First-principles data

breaking of the germanium-hydrogen bond in Ge(SiH₃)₂(OH)-H (a molecular model of SiGe) by the F⁻ ion in water, 3 additional explicit water molecules, 1 M etchant, associative mechanism | ωB97M-V/C-PCM//B3LYP-D4 (remark: this method missed its lab check; no saddle was found, so a constrained structure stands in for it) | first transition-state free energy referenced to the reactants at infinite separation (germanium–fluorine bond formation, 25 °C) 57.3 kJ mol⁻¹